Simulation summary

the gas-phase reaction BH2(NiPr2) → BH2(NHiPr) + propene | ωB97M(2)//PBE0-D3(BJ) (remark: not checked against measurements) | molar enthalpy of reaction, Δ_rH_m, at 298 K 70.6 kJ mol⁻¹
gas-phase reaction SiCl3(CH2CH2CH3) + SiH(OSiH3)3 → SiHCl2(CH2CH2CH3) + SiCl(OSiH3)3, second reactant: a molecular model of a hydride; surface modeled: silica | r2SCAN-D4//ωB97X-D3(BJ) (remark: not checked against measurements) | H(products) − H(reactants) at 298 K -7.7 kJ mol⁻¹
gas-phase reaction GeH3(OMe) → GeH2 + MeOH | PBE0-D3(BJ) (remark: not checked against measurements) | molar enthalpy of reaction, Δ_rH_m, at 298 K 173.0 kJ mol⁻¹ | ΔrS(298 K, 1 bar) 151 J/(mol K)
gas-phase silylation Ni(CH2CHCH2)Cp + SiH2Cl2 → Ni(SiHCl2)Cp + CH3CHCH2 | PW6B95-D3(BJ)//ωB97X-D3(BJ) (remark: not checked against measurements; a ground state's spin is unsure) | H(products) − H(reactants) at 298 K 36.8 kJ mol⁻¹
reaction of AlH(CH3)2 with SiH2Cl2 to form AlH(SiHCl2)(CH3) and CH4 in the gas phase | CCSD(T)//ωB97X-D3(BJ) (remark: not checked against measurements) | H(products) − H(reactants) at 298 K -3.0 kJ mol⁻¹
gas-phase reaction AlI3 → AlI2 + I | PBE0-D3(BJ) (remark: not checked against measurements) | 298 K enthalpy of reaction 313.1 kJ mol⁻¹ | entropy change of the reaction at 298 K and 1 bar 141 J/(mol K)
protonolysis reaction RhCl(CO)2(g) + N2H4(g) → Rh(NH2NH)(CO)2(g) + HCl(g) | r2SCAN-D4//ωB97X-D3(BJ) (remark: the same calculation in ωB97M-V missed its lab check on transition metals' reaction enthalpies) | H(products) − H(reactants) at 298 K -20.1 kJ mol⁻¹
gas-phase reaction MoOBr3 + NH3 → MoOBr2(NH2) + HBr | ωB97M-V//PBE0-D3(BJ) (remark: not checked against measurements) | molar enthalpy of reaction, Δ_rH_m, at 298 K 38.8 kJ mol⁻¹ | reaction Gibbs energy, Δ_rG, at T = 298 K and p = 1 bar 41 kJ mol⁻¹ | reaction Gibbs energy, Δ_rG, at T = 500 K and p = 1 bar 40 kJ mol⁻¹ | reaction Gibbs energy, Δ_rG, at T = 700 K and p = 1 bar 39 kJ mol⁻¹
gas-phase reaction Sb(NEtMe)3 + NH3 → Sb(NH2)(NEtMe)2 + HNEtMe | ωB97M(2)//PBE0-D3(BJ) (remark: not checked against measurements) | molar enthalpy of reaction, Δ_rH_m, at 298 K 5.7 kJ mol⁻¹
gas-phase reaction SiI3OCH3 → SiHI3 + HCHO | RPBE//PBE0-D3(BJ) (remark: not checked against measurements) | 298 K enthalpy of reaction 146.4 kJ mol⁻¹
gas-phase reaction HCOOH → HCO + OH | ωB97M-V//PBE0-D3(BJ) (remark: not checked against measurements) | 298 K enthalpy of reaction 456.2 kJ mol⁻¹
gas-phase reaction WO2HF → WO2 + HF | CCSD(T)//PBE0-D3(BJ) (remark: not checked against measurements) | molar enthalpy of reaction, Δ_rH_m, at 298 K 353.0 kJ mol⁻¹
vapor-phase reaction between the acetylacetonato complex Rh(acac) and NH3 yielding RhH(acac)(NH2), acac: acetylacetonate | PBE0-D3(BJ)//ωB97X-D3(BJ) (remark: the same calculation in ωB97M-V missed its lab check on transition metals' reaction enthalpies; a ground state's spin is unsure) | H(products) − H(reactants) at 298 K -73.7 kJ mol⁻¹
gas-phase reaction Al(CH3CH(CH2)CH3)2(CH3O) → Al(CH3CH(CH2)CH3)(CH3CHCH2)(CH3O) + CH3 | RPBE//PBE0-D3(BJ) (remark: not checked against measurements) | 298 K enthalpy of reaction 272.8 kJ mol⁻¹
gas-phase reaction CH3C(CH3)NCCH → CH3CNCCH + CH3 | PBE0-D3(BJ) (remark: not checked against measurements) | 298 K enthalpy of reaction 384.0 kJ mol⁻¹ | entropy change of the reaction at 298 K and 1 bar 168 J/(mol K)
exchange reaction WOCl4(g) + AlH3(g) → WH(O)Cl3(g) + AlH2Cl(g) | PW6B95-D3(BJ)//ωB97X-D3(BJ) (remark: not checked against measurements) | H(products) − H(reactants) at 298 K -83.2 kJ mol⁻¹
gas-phase reaction Al(CH3CH(CH3)O)(CH3)2 + Si(NH2)4 → Al(CH3CH(CH3)O)(CH3)(NH2) + Si(CH3)(NH2)3, second reactant: a molecular model of an amino group; surface modeled: silicon nitride | r2SCAN-D4//ωB97X-D3(BJ) (remark: not checked against measurements; the pair has a much lower bound form, so the molecule may stay on the site instead) | H(products) − H(reactants) at 298 K -20.8 kJ mol⁻¹
gas-phase reaction Ti(tBu)Cl3 → TiHCl3 + Me2C=CH2 | ωB97M(2)//PBE0-D3(BJ) (remark: not checked against measurements) | molar enthalpy of reaction, Δ_rH_m, at 298 K 138.7 kJ mol⁻¹
the gas-phase silylation Zn(CH3)2 + Si2H6 → Zn(SiH3)(CH3) + SiH3CH3 | PBE0-D3(BJ)//ωB97X-D3(BJ) (remark: not checked against measurements) | H(products) − H(reactants) at 298 K -32.2 kJ mol⁻¹
gas-phase ligand exchange Ir(EtCp)(cod) + Al(CH3)3 → Ir(CH3)(cod) + Al(EtCp)(CH3)2, cod: 1,5-cyclooctadiene | PW6B95-D3(BJ)//ωB97X-D3(BJ) (remark: not checked against measurements) | H(products) − H(reactants) at 298 K 168.8 kJ mol⁻¹
gas-phase reaction MoO2Br2 + SiF(OSiH3)3 → MoO(OSi(OSiH3)3)Br2F, second reactant: a molecular model of a fluoride; surface modeled: silica | r2SCAN-D4//ωB97X-D3(BJ) (remark: not checked against measurements; the new group bends back onto the metal, which a surface may not allow) | H(products) − H(reactants) at 298 K -6.9 kJ mol⁻¹
gas-phase reaction cod → cyclo[CCCH2CH2CHCHCH2CH2] + H2, cod: 1,5-cyclooctadiene | CCSD(T)//PBE0-D3(BJ) (remark: not checked against measurements) | 298 K enthalpy of reaction 192.2 kJ mol⁻¹
exchange reaction MoCl4(g) + AlH(CH3)2(g) → MoHCl3(g) + Al(CH3)2Cl(g) | PW6B95-D3(BJ)//ωB97X-D3(BJ) (remark: not checked against measurements) | H(products) − H(reactants) at 298 K -62.6 kJ mol⁻¹
gas-phase reaction ZnCl2 + NH3 → ZnCl(NH2) + HCl | r2SCAN-D4//PBE0-D3(BJ) (remark: not checked against measurements) | molar enthalpy of reaction, Δ_rH_m, at 298 K 101.6 kJ mol⁻¹